First-principles data

At the r2SCAN+rVV10 level, the etch step (*Ge)3GeH + HF(g) + H2O(g) → (*Ge)2GeHF + *GeH + H2O(g) (HF breaking the Ge-Ge back bond, with H2O as the proton's relay) on (111) surface of germanium with every outermost atom terminated by a single hydrogen atom (1.25 nm² cell) shows an outward dipole moment of the cell at the TS relative to the unreacted surface of -0.11 e Å, a TS Hirshfeld charge (reacting F atom) of -0.30 e, a TS Hirshfeld charge (reacting O atom) of -0.23 e and a post-reaction outward dipole of the simulation cell minus that of the pre-reaction surface (any gas-phase product excluded) of -0.16 e Å.
According to r2SCAN meta-GGA, S substituting for Cu at the Σ5 (310)[001] symmetric tilt grain boundary in θ-CuAl2 (one solute atom per 0.91 nm²) (remark: not checked against measurements) has a Rice-Wang ΔW_sep per solute, most favorable free-surface site on either side of the fracture (< 0 embrittling) of -1.83 eV, a change in the Griffith work of interfacial separation due to the solute (most stable site on either fracture surface) of -0.32 J/m² and a FS segregation energy of the solute from a substitutional site in bulk CuAl2, minimum-energy site on either fracture surface (negative = bound) of -2.51 eV.
At the rev-vdW-DF2 level, CHOH(ads) → HCO(ads) + H(ads) on Si-terminated tetragonal WSi2(112) (remark: not checked against measurements; the surface itself rearranges) shows a surface reaction energy ΔE, each adsorbate in its own cell of -0.66 eV.
According to HISS, an S vacancy near the interface of amorphous SiO2 on single-layer MoS2 (1.5 Å into the monolayer MoS2 from interface 2, at a site bonded to 3 Mo, Fermi level at the VBM of monolayer MoS2, against orthorhombic S8) (remark: one site in one model; not converged with the cell's size; not checked against measurements) has a defect formation energy E_f for q = 0 of 3.15 eV and a defect formation energy E_f for q = -2 of 6.38 eV.
At the optB88-vdW//rev-vdW-DF2 level, the reaction cyclo[CCCHCHCH]* → CCHCHCHC* on Al-terminated γ-TiAl(110) (remark: the same calculation in rev-vdW-DF2 missed its lab check) shows a forward activation barrier from the adsorbed reactant of 0.22 eV.
At the transition-state theory on HSE06-D3(BJ)//r2SCAN+rVV10 level, tricarbonyl(trimethylenemethane)ruthenium adsorbed on a full inhibitor layer of tris(dimethylamino)(methyl)silane (bound by SiMe(NMe2)3 + H* → SiC5H15N2* + C2H7N; 1.4 per nm²) on a-SiO2 (4.1 OH/nm²) (1.45 nm² cell) (remark: not checked against measurements; one patch of a glass that a learned potential made; the slab has a lower form; with estimated vibrations) shows an Arrhenius activation energy of molecular desorption at 250 °C of 0.58 eV, a log10 of the rate constant for non-dissociative desorption in s⁻¹ at 150 °C of 10.6, a log10 of the rate constant for non-dissociative desorption in s⁻¹ at 250 °C of 12.0 and a log10 of the rate constant for non-dissociative desorption in s⁻¹ at 350 °C of 12.8.
At the DD-PBE0 on HSE06 geometries level, the silicon-vacancy pair (Si_Ga–V_Ga) in IGZO (space group No. 10) (Ga and Zn ordered in rows, charge -1, spin 1/2, about C1 symmetry, nucleus: Zn with 4 O at 1.91 to 2.01 Å, 2.27 Å from the atom with the most spin) (remark: this charge is never the stable one) shows a zinc-67 nuclear quadrupole coupling constant (NQCC) of -15.0 MHz and a ∫(ρ↑ − ρ↓) dV over the atom's Voronoi cell of 0.017 electrons.
According to r2SCAN meta-GGA, C on O's site next to interstitial H in monoclinic ZrO2 (space group P21/c) (charge +3, at a 3-fold site of O, C1 symmetry, local vibrational mode: the highest of 5, mainly a stretch of C-H) has an ω_harm of 3104 1/cm, a harmonic frequency with the defect's H replaced by D of 2275 1/cm and a harmonic wavenumber ν̃ with the defect's carbon-12 atom replaced by carbon-13 of 3095 1/cm.
According to r2SCAN+rVV10, polar orthorhombic (Pca21) HfO2 with Sr on 6.25% of the cation sites and compensating vacancies on 3.12% of the O sites ((111) film at +2% biaxial strain, one quasi-random Hf30Sr2O62 cell) (remark: the polar phase is strongly distorted) has an effective coordination number of Sr of 6.8, an average first-shell bond length of Sr of 2.498 Å, an effective coordination number of Hf of 6.4, an average first-shell bond length of Hf of 2.128 Å, an effective coordination number of O of 3.3 and an average first-shell bond length of O of 2.133 Å.
At the DFT-LDA level, a 3-layer stack of MoSi2N4 in AbBcBbA BcCaCcB CaAbAaC stacking (sites lettered from the bottom, anions in capitals) (remark: not checked against measurements) shows an atom-averaged electrostatic potential of layer 2 minus that of layer 1 (counting from the bottom) of 136.9 mV and an atom-averaged electrostatic potential of layer 3 minus that of layer 2 (counting from the bottom) of 131.9 mV.
At the detailed balance with unit sticking on rev-vdW-DF2 level, CH3CHO(ads) on Ir(211) (remark: this method missed its lab check on binding energies) shows a log10 k_des (s⁻¹) at 200 °C of 0.5, a log10 k_des (s⁻¹) at 300 °C of 3.4 and a log10 k_des (s⁻¹) at 400 °C of 5.5.
At the LAK on r2SCAN geometries level, heavily indium-doped 3C-SiC (F-43m) with 1.56% carbon-site substitution (7.6×10²⁰ cm⁻³) (periodic array of neutral dopants, at the undoped r2SCAN lattice, no spin-orbit coupling) (remark: not checked against measurements) shows a calculated mean energy of the second-lowest majority-spin impurity band in the gap (above the valence band edge) of 1.56 eV, a calculated bottom of the second-lowest majority-spin impurity band in the gap (above the valence band edge) of 1.41 eV, a calculated top of the second-lowest majority-spin impurity band in the gap (above the valence band edge) of 1.72 eV, a filling of the second-lowest majority-spin impurity band in the gap of 100 %, a share on In of the second-lowest majority-spin impurity band in the gap of 31 % and a fraction of the second-lowest majority-spin in-gap impurity band localized on the neighbors of In of 25 %.
At the r2SCAN meta-GGA level, ruthenium diffusion by exchange with a vacancy in copper (space group No. 225) (on Cu's site, paired with a vacancy of Cu) shows a Bader charge on Ru in the most stable configuration of -0.25 e, a Ru magnetic moment in the lowest-energy configuration of 0.0 μ_B, a defect-induced volume change upon relaxation, lowest-energy state of -0.5 Å3 and a shortest Ru-Cu distance in the lowest-energy state of 2.55 Å.
At the r2SCAN on HSE06 geometries level, manganese at the gallium position in β-gallium oxide (space group No. 12) (charge +1, spin 3/2, on the Ga site with 6 O at a mean 2.00 Å, about Cs symmetry, nucleus: O with 3 Ga at 1.89 to 2.13 Å and 1 Mn at 1.92 Å, 1.92 Å from the atom with the most spin) shows a ∫(ρ↑ − ρ↓) dV over the atom's Voronoi cell of -0.012 electrons.
At the ωB97M-V//ωB97X-D3(BJ) level, gaseous SnCl2(C2H4) (name: dichloro(ethylene)tin) shows an energy change of the cation on relaxation from the neutral geometry of -0.52 eV and an anion ΔE_relax (neutral geometry → loosely bound fragments) of -0.80 eV.
At the rev-vdW-DF2//r2SCAN+rVV10 level, the reaction SiH4(g) + H* → SiH3* + H2(g) (exchange with a surface group; the molecule's Si atom gives one of its own H atoms to the leaving group, and takes the surface's) at a surface Si atom on hydrogen-terminated 4H-SiC(0001) surface (0.98 nm² cell) (remark: not checked against measurements; the saddle covers only part of the step) shows an Ea from the adsorbed state of 2.25 eV, a ΔE‡ measured from the infinitely separated reactants of 2.11 eV, a reverse activation barrier measured from the adsorbed final state of 0.47 eV and an effective energy barrier including the desorption step (largest climb from any state to any later state) of 2.25 eV.
According to r2SCAN+rVV10//rev-vdW-DF2, CHCHCHCCH adsorbed on Si-terminated NbSi2(10-12) (remark: the same calculation in rev-vdW-DF2 missed its lab check) has an E_form using CH4 gas and H2 gas as references of 5.53 eV.
According to rev-vdW-DF2, the surface reaction NH2CH2CH2N_ads → NHCH2CH2N_ads + H_ads on NiAl(110), Al/Ni termination (remark: not checked against measurements) has a surface reaction energy ΔE, each adsorbate in its own cell of 0.08 eV.
According to rev-vdW-DF2, the reaction chain-C6* → CCCCC* + C* on Si-terminated C54-TiSi2(111) (chain-C6: a chain of bare carbon atoms) (remark: the surface itself rearranges) has a carbon–carbon distance in the transition structure (bond being broken) of 2.25 Å, an absolute value of the transition-state imaginary frequency, frozen slab of 330 1/cm, a q_ads(TS), net Bader charge of -6.38 e and a change in forward activation energy on including zero-point energy of -0.09 eV.
According to DFT (PBEsol), polar orthorhombic (Pca21) Hf0.5Zr0.5O2 with Sc on 6.25% of the cation sites and Ta on 6.25% of the cation sites (stress-free, one quasi-random Hf14Zr14Sc2Ta2O64 cell) (remark: not checked against measurements) has a K_VRH of 210 GPa and a polycrystalline shear modulus in the Hill approximation of 107 GPa.
According to harmonic transition-state theory on RPBE//rev-vdW-DF2, the reaction Ta((CH3)3CN)(N(CH3)2)2(NH)* → Ta((CH3)3CN)(N(CH3)2)2N* + H* on N-terminated ε-TaN(10-11) has a log10(kf/s⁻¹) at 200 °C of -2.6, a log10(kf/s⁻¹) at 300 °C of -0.1, a log10(kf/s⁻¹) at 400 °C of 1.7 and a log10 of the reverse rate constant in s⁻¹ at 300 °C, per site at unit coverages of -9.1.
According to PBEsol on HSE06 geometries, the carbon-vacancy pair (C_O–V_O) in monoclinic hafnium oxide (charge -1, spin 1/2, on the O site with 4 Hf at a mean 2.20 Å and the O site with 3 Hf at a mean 2.08 Å, about C1 symmetry, nucleus: Hf with 5 O at 2.09 to 2.20 Å and 1 C at 2.11 Å, 4.1 Å from the atom with the most spin) has a ∫(ρ↑ − ρ↓) dV over the atom's Voronoi cell of 0.153 electrons.
At the HSE06-D3(BJ)//r2SCAN+rVV10 level, the reaction SiH2Cl2(g) → SiHCl2* + H* (dissociative adsorption) at the two atoms of one dimer (bare Si and bare Si) on clean Si(001)-2×1, with one As atom just under the site (2.36 nm² cell) (remark: r2SCAN+rVV10 missed its lab check on barriers; its electronic state is in doubt) shows an Ea from the adsorbed state of 0.27 eV, a ΔE‡ measured from the infinitely separated reactants of -0.19 eV, a backward reaction barrier of 2.05 eV and an energetic span δE, max(Ej − Ei) with state j after state i of 0.27 eV.
At the r2SCAN meta-GGA level, a single H trapped at an O vacancy in amorphous Ga–Zn–O with an Ga:Zn cation ratio of 1:1 (charge +1, with H bonded to Ga at 1.62 Å, Zn at 1.94 Å, and 2.85 Å from the nearest O) (remark: a learned potential made the glass; this method's wavenumbers just missed their lab check) shows a top harmonic frequency among the H vibrations of 1661 1/cm and a q_Bader(H) of -0.43 e.